Simulation summary

Crystal  Symmetry  System  Functional  Remark  Ionization energy [eV]  measured
skippenite (Bi2Se2Te)  R-3m, rhombohedral  isolated sheet, 3L  r2SCAN+rVV10  -  5.67  -
monoclinic HfS2Se2Zr  C2/m, monoclinic  isolated sheet, thickness 1 layer  optB86b-vdW  -  5.87  -
3R-MoSSe  R3m, rhombohedral  isolated sheet, thickness 1 layer  rVV10  doubtful  5.39  -
hexagonal BN  P-6m2, hexagonal  isolated sheet, 3L  HSE06@PBE  -  6.58  -
SnSiGe2  R3m  (11-20) surface, 6.2 Å film, hydrogen-capped  PBEsol  -  4.68  -
(100) tetragonal Ag2HgSiTe4 surface  I-42m, tetragonal  15.5 Å thick film  vdW-DF-cx  -  5.31  -
tiemannite (HgSe)  -  (110) surface plane, 19.9 Å thick film  PBE+D3(BJ)  -  5.24  HgSe (F-43m): ionisation energy = 5.8 eV (photoelectric threshold)
clinopyroxene MgGeO3  C2/c  (001) surface, 10.2 Å film  PBE  -  6.28  -
InGaTe5  I-4  (100) surface, 7.9 Å film  RPBE  -  5.23  -
(11-20) rhombohedral PbSeSnTe surface  R3m, rhombohedral  8.9 Å thick film  PBE  -  4.62  -
(001) monoclinic CdHfO3 surface  C2/m, monoclinic  7.1 Å thick film  LDA  -  6.55  -
(001) monoclinic BiO2Rb surface  C2/c, monoclinic  5.0 Å thick film  r2SCAN+D3(BJ)  -  4.51  -
(010) orthorhombic Al5As3PSb surface  Imm2, orthorhombic  8.2 Å thick film  HSE06  -  5.44  -
trigonal Ga2SSe  P3m1, trigonal  isolated sheet, 3L  r2SCAN  doubtful  5.88  -
(11-20) rhombohedral N2SiZn surface  R3m, rhombohedral  4.6 Å thick film  HSE06@PBE  -  6.55  -
(11-20) trigonal AlGa2P3 surface  P3m1, trigonal  5.7 Å thick film  WC  -  5.36  -
zinc-blende BP  F-43m  (110) surface, 6.4 Å film  PBE  -  5.77  -
xenotime YPO4  I41/amd  (110) surface, 4.9 Å film  PBEsol  -  7.40  -
trigonal Al2H8Mg  P-3m1, trigonal  isolated sheet, 3L  PBEsol+D3(BJ)  -  7.59  -
Sc2InAl3N6  P31m  (10-10) surface, 9.8 Å film  PBE  -  4.34  -
HfNF  Pmn21  (100) surface, 6.6 Å film  PBE  -  4.87  -
B2NP  P3m1  (11-20) surface, 8.7 Å film  PBE  -  4.74  -
(11-20) rhombohedral Ge4SeSnTe4 surface  R3m, rhombohedral  8.4 Å thick film  LDA  -  5.01  -
(110) orthorhombic LaOS surface  Cmce, orthorhombic  10.9 Å thick film  PBEsol+D3(BJ)  -  3.48  -